monoclinic HfO<sub>2</sub> (P2<sub>1</sub>/c), hydrogen–vacancy complex (H<sub>i</sub>–V<sub>O</sub>), charge -1, on the O site with 4 Hf at 2.14 to 2.25 Å, atom: Hf with 1 H at 1.97 Å and 6 O at 2.07 to 2.28 Å, 2.0 Å from the defect | r2SCAN meta-GGA | ground-state q<sub>Bader</sub>(Hf) 2.33 e | Δq<sub>Bader</sub>(Hf) relative to the pristine bulk -0.32 e
hexagonal SiC (P6<sub>3</sub>mc), (0001) extrinsic stacking fault, spacing between periodic images d = 53 Å | r2SCAN meta-GGA (remark: not checked against measurements) | computed decrease in band gap 0.596 eV | valence band maximum relative to that of the perfect crystal 0.074 eV | ΔE<sub>c</sub> relative to the perfect crystal (positive = higher in energy) -0.522 eV
gas-phase dissociation SnMe2 → SnMe + CH3 | PBE0-D3(BJ)//ωB97X-D3(BJ) (remark: not checked against measurements) | ΔE<sub>diss</sub>(0 K) 2.30 eV
a-In-Ga-Zn-O (In:Ga:Zn = 2:3:1) containing an O_i defect, at a site where it rests at charge 0 as a peroxide ion, with O bonded to Ga at 1.91 Å, In at 2.13 Å, and O bonded to Zn at 2.05 Å, In at 2.25 Å, In at 2.62 Å | HISS (remark: a learned potential made the glass; not checked against measurements, and a related check on crystals missed; a single hole may be bound too weakly; one site in one model) | transition level ε(0/−) measured down from the CBM 1.06 eV | transition level ε(−/2−) measured down from the CBM 1.74 eV | transition level ε(0/−) measured from the VBM 2.38 eV | transition level ε(−/2−) measured from the VBM 1.71 eV